Simulation summary

Formula  Symmetry  Case  Theory  Remark  Result
Fe2OPbS2  Pmmn  -  DFT (PBEsol)  -  average volume per atom 17 Å3/atom
manganese germanium nitride  P3m1  +2% equibiaxial strain in (0001)  SevenNet-0 (machine-learned potential)  not the ground state  strain energy 4.133 meV per atom; average in-plane stress (tensile positive) 2.765 GPa